DFT results

Be<sub>7</sub>H<sub>4</sub>Te<sub>5</sub> in P1, no. 1, Sb<sub>Te</sub> defect
functional: r2SCAN, against HSE06's band edges
acceptor charge transition level referenced to the VBM: 0.80 eV
energy separation between the deepest defect level and the nearest band edge: 0.80 eV

Zn<sub>3</sub>CrN<sub>4</sub> in Pmn2<sub>1</sub>, no. 31
functional: r2SCAN
magnetic moment per atom: 0.00 μB per atom

Mn<sub>3</sub>GeC in Pm-3m, no. 221
functional: r2SCAN
maximum atomic magnetic moment μ<sub>max</sub>: 3.00 μ_B
saturation magnetization: 0.00 T
absolute DOS spin polarization at E<sub>F</sub>: 0.00 %
E(lowest non-FM order) − E(FM): -57 meV per magnetic atom

AgHf<sub>3</sub>S<sub>6</sub> in P-31m, no. 162
functional: r2SCAN+rVV10
rigidity modulus: 28 GPa
modulus of elasticity: 72 GPa

MgCd<sub>15</sub>Zn<sub>16</sub>Te<sub>31</sub>S in Cm, no. 8
functional: HSEsol
D<sub>calc</sub>: 5.74 g/cc

Ga3AlP4 in I-42m
functional: r2SCAN
formation enthalpy: -0.58 eV per atom

Ni<sub>4</sub>Ta<sub>2</sub>O<sub>9</sub> in P-3c1, no. 165
functional: HSE06
maximum atomic magnetic moment μ<sub>max</sub>: 1.72 μ_B
saturation magnetization: 0.00 T
E(lowest non-FM order) − E(FM): -6 meV per magnetic atom

CsTh<sub>2</sub>I<sub>5</sub> in P-1, no. 2
functional: r2SCAN+rVV10
magnetic moment per atom: 0.00 μB per atom